Calculated properties

| crystal | symmetry | method | calculated band gap [eV] |
|---|---|---|---|
| CoO$_{4}$Zn$_{3}$ | Pmn2$_{1}$, no. 31 | r2SCAN+U | 1.22 |
| CuCoTeO6 | Pc | r2SCAN+U | 0.81 |